Calculated properties

corundum (aluminum(III) oxide), bromine-on-oxygen substitution (Br_{O})
functional: r2SCAN
nearest-neighbour Br–O distance, charge state +3: 1.89 Å
off-center displacement of Br (charge state +3): 0.71 Å
nearest-neighbour Br–Al distance, charge state +2: 2.18 Å
off-center displacement of Br (charge state +2): 0.25 Å
nearest-neighbour Br–Al distance, charge state +1: 2.18 Å
off-center displacement of Br (charge state +1): 0.17 Å